DFT results

When InLiPtZr (F-43m, No. 216) (ε$_{biax}$ = +2% in the (001) plane) is calculated with r2SCAN, the atomic volume is 18 Å3/atom. We ran PBEsol on Pt$_2$RhSn (P4/mmm, No. 123) (+2.4% axial strain in the [110] direction) and found that its atomic volume is 16 Å3/atom.